{"compound": "Ta((CH3)3CN)(N(CH3)2)N adsorbed on N-terminated ε-TaN(10-11)", "method": "rev-vdW-DF2", "longest Ta-N bond length in the adsorbate [Å]": 2.09, "longest C-N bond length in the adsorbate [Å]": 1.50}